Calculated properties

ScAlCO in R-3m / DFT-r2SCAN / shear modulus: 130 GPa / Young's modulus: 316 GPa
α-zinc metaphosphate / r2SCAN+rVV10 / shear modulus: 49 GPa / Young's modulus: 124 GPa
BiBaKO₄ in P4/nmm / DFT-r2SCAN / shear modulus: 38 GPa / Young's modulus: 96 GPa
Sb₂Se₂S in R3̄m / r2SCAN+rVV10 / shear modulus: 23 GPa / Young's modulus: 56 GPa
γ-titanium aluminide / DFT-r2SCAN / shear modulus: 76 GPa / Young's modulus: 187 GPa; vs measured: TiAl (γ, P4/mmm): shear modulus = 70.1 GPa, Young's modulus = 175 GPa
TiFe6Al6 in Immm / DFT-r2SCAN / shear modulus: 96 GPa / Young's modulus: 233 GPa
HgMg₂Te₃ in Cc / r2SCAN+rVV10 / shear modulus: 13 GPa / Young's modulus: 35 GPa
VNbMg₃₀O₃₂ in P4/mmm / r2SCAN+U / shear modulus: 128 GPa / Young's modulus: 305 GPa
half-Heusler yttrium palladium bismuthide / DFT-r2SCAN / shear modulus: 42 GPa / Young's modulus: 109 GPa
Ca4ZrN4 in P-1 / r2SCAN+rVV10 / shear modulus: 43 GPa / Young's modulus: 113 GPa
Sn₂AgPtSr₂ in Pmc2₁ / DFT-r2SCAN / shear modulus: 28 GPa / Young's modulus: 73 GPa